First-principles data

Task: estimate the r2SCAN result for TiHfB3 (Cmcm, #63).
Answer: D(EF) with spin-orbit interaction 0.24 per eV per atom and cohesive energy with SOC 6.84 eV/atom

Q: What does r2SCAN give for Ir6YSi4 (P-6m2, #187)?
A: The D(EF) with spin-orbit interaction is 0.29 per eV per atom and the cohesive energy with SOC is 6.43 eV/atom.

Q: What does r2SCAN give for AlPt4La2Ge3 (P-4m2, #115)?
A: The D(EF) with spin-orbit interaction is 0.52 per eV per atom.

Q: What does r2SCAN give for Hf6Cr5Si7 (Pnma)?
A: The D(EF) with spin-orbit interaction is 0.51 per eV per atom and the cohesive energy with SOC is 5.39 eV/atom.

Q: What does r2SCAN give for PtCoFe (Imm2, #44)?
A: The D(EF) with spin-orbit interaction is 0.47 per eV per atom and the cohesive energy with SOC is 4.99 eV/atom.

Task: estimate the r2SCAN result for LiPd2Au5 (I4/mmm).
Answer: D(EF) with spin-orbit interaction 0.29 per eV per atom

Q: What does r2SCAN give for PtNi3 (Pmmm, #47)?
A: The D(EF) with spin-orbit interaction is 1.21 per eV per atom and the cohesive energy with SOC is 4.76 eV/atom.

Task: estimate the r2SCAN result for Ga2Ir2Mg (P4/mbm, #127).
Answer: D(EF) with spin-orbit interaction 0.23 per eV per atom

Q: What does r2SCAN+U+rVV10 give for MnPb2KBr8 (P2/m, #10)?
A: The D(EF) with spin-orbit interaction is 0.33 per eV per atom.

Q: What does r2SCAN give for Pt6NbSc (P4/mmm, #123)?
A: The D(EF) with spin-orbit interaction is 0.16 per eV per atom and the cohesive energy with SOC is 6.05 eV/atom.

Task: estimate the r2SCAN result for AgMn3Sn2S8 (R3m).
Answer: D(EF) with spin-orbit interaction 0.37 per eV per atom

Task: estimate the r2SCAN+rVV10 result for HfAg3Te4 (P-43m, #215).
Answer: D(EF) with spin-orbit interaction 0.83 per eV per atom

Task: estimate the r2SCAN result for Au6Cu5 (Immm, #71).
Answer: D(EF) with spin-orbit interaction 0.30 per eV per atom

Task: estimate the r2SCAN result for Fe2RhIr (P4/mmm).
Answer: D(EF) with spin-orbit interaction 0.27 per eV per atom and cohesive energy with SOC 5.42 eV/atom

Task: estimate the r2SCAN result for L12 Ir3V.
Answer: D(EF) with spin-orbit interaction 0.46 per eV per atom and cohesive energy with SOC 6.48 eV/atom

Task: estimate the r2SCAN result for Al2Pt8Sb (C2/m, #12).
Answer: D(EF) with spin-orbit interaction 0.49 per eV per atom

Task: estimate the r2SCAN result for Ga4AuPd3Ca2 (P-4m2, #115).
Answer: D(EF) with spin-orbit interaction 0.50 per eV per atom

Task: estimate the r2SCAN+rVV10 result for InCu3Te4 (P-4m2, #115).
Answer: D(EF) with spin-orbit interaction 0.45 per eV per atom

Q: What does r2SCAN give for SrMgAuSn2 (I-4m2)?
A: The D(EF) with spin-orbit interaction is 0.22 per eV per atom.

Q: What does r2SCAN give for Al2Au7Mg (I4/mmm, #139)?
A: The D(EF) with spin-orbit interaction is 0.29 per eV per atom.

Task: estimate the r2SCAN result for AgPt6Pd (Amm2, #38).
Answer: D(EF) with spin-orbit interaction 1.35 per eV per atom

Task: estimate the r2SCAN result for W3V2Ta3 (Immm, #71).
Answer: D(EF) with spin-orbit interaction 0.79 per eV per atom and cohesive energy with SOC 6.88 eV/atom

Q: What does r2SCAN give for Rh5LaSbP2 (P4/mmm, #123)?
A: The D(EF) with spin-orbit interaction is 0.31 per eV per atom.

Task: estimate the r2SCAN result for SrPtGa3 (Cmcm).
Answer: D(EF) with spin-orbit interaction 0.26 per eV per atom